Simulation summary

monoclinic Cu3As2 (P2/m) was studied in r²SCAN+rVV10, where its computed E_gap equals 0.00 eV.